First-principles data

CaTaN2 (#166) by r²SCAN -> mass density 8.59 g/cm³, energy above the lowest-energy combination of other phases 21 meV atom⁻¹, D(EF) 0.31 per eV per atom
Li2TlLuO4 (#26) by r²SCAN -> clamped-ion dielectric permittivity ε(∞) 4.37, lowest optical phonon frequency 47 cm^-1, wavenumber of the highest vibrational mode at the Brillouin zone center with TO–LO splitting 678 cm^-1, Li vibrational wavenumber (in phase with its own images) 430 cm^-1
InTeI (#14) by r2SCAN+rVV10 -> electron effective mass for density of states calculations 0.87 m₀, m*e along the lightest axis 0.43 m₀, effective electron mass mn* in the direction of largest mass 2.25 m₀, splitting between the lowest and next conduction bands at the conduction band minimum 0.11 eV, m*_DOS,h 1.24 m₀, hole effective mass in the lightest direction 0.62 m₀
K2Se3 (Cmc21) by r2SCAN, of the electrons alone, at long wavelengths -> Δn 0.918, index of refraction 2.401
CaSn(AsO4)2 (#12) by r2SCAN with independent particles and HSE06's gap, where absorption reaches 1 per μm (remark: by direct transitions alone, 0.53 eV above the indirect gap) -> photon energy at which the absorption coefficient reaches 1 μm⁻¹ 4.85 eV
BiRhS (#198) by r2SCAN+D4 -> conduction-band effective mass 0.93 m₀
lanthanum magnesium titanate (La2MgTiO6) (#11) by r²SCAN -> ΔHf -3.55 eV per atom
Li3Ga2 (#166) by r2SCAN+rVV10 -> net magnetic moment μ 0.00 μB/atom
(H3O)UVO6 (#14) by r2SCAN+rVV10 (remark: without LO-TO splitting) -> ω_max(Γ) 3335 cm^-1
RbK2Au3Sb2 (R-3m) by r2SCAN+rVV10 -> highest hole effective mass in any crystal direction 0.68 m₀, VB1–VB2 splitting at the VBM 0.42 eV, smallest vertical gap to the next band up among states near the conduction band edge 0.74 eV, closest approach in energy of the top valence band to the next lower band around the VBM 0.00 eV
bismuth oxysulfide (Bi2O2S) (#58) by r²SCAN -> mass density 8.87 g/cm³, energy above the lowest-energy combination of other phases -29 meV atom⁻¹, crystal binding energy relative to isolated atoms 3.68 eV per atom
Sr2PtGaGe2 (#187), wavelength: 633, thickness: 10 by r2SCAN+rVV10 -> lowest principal plasma energy 0.76 eV, principal plasma energy ratio ħω_p,mid/ħω_p,max 1, reflectance R at λ = 633 nm 50 %, quasi-static Q_LSPR (−ε1/ε2) at 633 nm 0.21, L* colour parameter 69, a* 6
copper iron selenide (CuFeSe2) (#122) by r2SCANh -> electronic band gap (r2SCANh hybrid meta-GGA) 1.24 eV, r²SCANh direct–fundamental gap difference 0.11 eV
NaAlSiS4 (#23) by r2SCAN, of the electrons alone, at long wavelengths -> index of refraction 1.956, Δn 0.228
NaCa3SnSb (#31), gap: G0W0, wavelength: 700, thickness: 500 by r2SCAN with independent particles and G0W0's gap, at long wavelengths -> long-wavelength refractive index (IPA) 3.19, independent-particle birefringence Δn in the long-wavelength limit 0.073
Pb2ZnO2I2 (#12) by r2SCAN+rVV10 -> ΔHf -1.13 eV per atom